{"formula": "Ca2Au3InAl4", "sg": "P-4m2", "xc": "r²SCAN", "average DOS within approximately ±0.4 eV of the Fermi level [states/eV per atom]": 0.386}
{"formula": "Pd3In", "sg": "Pm-3m", "xc": "PET-OMat-S (machine-learned potential)", "atomic volume [Å3/atom]": 16.4}